Simulation summary

1. rhombohedral rubidium lead tungsten oxide (Rb$_2$PbW$_3$O$_{12}$) (space group R$\bar{3}$m, rhombohedral): r2SCAN shifted to the HSE06 gap RI at 589 nm (polarization ⊥ c) 2.24, refractive index for 589 nm light polarised parallel to the c-axis 2.28
2. CdBeTe2 (space group Cm): r2SCAN+rVV10 shifted to the HSE06 gap index of refraction for 589 nm light polarized perpendicular to the bc-plane 2.88, b-axis refractive index at 589 nm 2.89, refractive index for 589 nm light polarised parallel to the c-axis 2.99
3. PaCsOS₂ (space group P2₁/m): r2SCAN+rVV10 shifted to the HSE06 gap refractive index for 589 nm light polarised at an angle of 24° to the a-axis 2.02, n (λ = 589 nm, E at 40° to c) 2.16, b-axis refractive index at 589 nm 2.32
4. monoclinic Ba$_4$Br$_2$NRh (space group P2/m, monoclinic): r2SCAN+rVV10 shifted to the HSE06 gap b-axis refractive index at 589 nm 2.90, n (λ = 589 nm, E at 31° to c) 2.94, refractive index for 589 nm light polarised at an angle of 13° to the a-axis 3.52
5. triclinic Cr$_4$O$_{24}$P$_6$Zn$_3$ (space group P$\bar{1}$, triclinic): r2SCAN+U shifted to the HSE06 gap refractive index for 589 nm light polarised at an angle of 51° to the a-axis 1.79, refractive index at 589 nm for light polarized at 22° to b 1.82, n (λ = 589 nm, E at 29° to c) 1.83
6. PbS (space group Cmcm): r2SCAN shifted to the HSE06 gap with spin–orbit coupling n (E ∥ a, λ = 589 nm) 4.65, b-axis refractive index at 589 nm 3.96, refractive index for 589 nm light polarised parallel to the c-axis 4.89; vs experiment: PbS (Fm-3m): refractive index 4.1 (bulk); PbS (galena, Fm-3m): refractive index 4.3 (at 589 nm)
7. trigonal Ge$_2$La$_6$NiS$_{14}$ (space group P3, trigonal): r2SCAN shifted to the HSE06 gap RI at 589 nm (polarization ⊥ c) 2.62, refractive index for 589 nm light polarised parallel to the c-axis 2.59
8. Cs3Ag2PuCl8 (space group C2/m): r2SCAN+rVV10 shifted to the HSE06 gap b-axis refractive index at 589 nm 1.67, refractive index for 589 nm light polarised at an angle of 6° to the a-axis 1.67, refractive index at 589 nm approximately along c* 1.71